DFT results

DFT-r2SCAN predicts that TiMo in Pm-3m has a density of states N(E) averaged over approximately EF ± 0.2 eV of 1.723 states/eV per atom, a ⟨vF⟩ of 4.233 10⁵ m/s, a direction-averaged Drude plasma frequency of 8.538 eV and a ρ0λ averaged over transport directions of 3.672 10⁻¹⁶ Ω m².

DFT-r2SCAN gives W₂Ti in P3̄m1, #164 a density of states N(E) averaged over approximately EF ± 0.2 eV of 0.978 states/eV per atom, a ⟨vF⟩ of 3.794 10⁵ m/s, a direction-averaged Drude plasma frequency of 5.803 eV, an in-plane Drude plasma frequency of 5.864 eV, a free-carrier plasma energy in the c direction of 5.677 eV and a ρ0λ averaged over transport directions of 7.246 10⁻¹⁶ Ω m².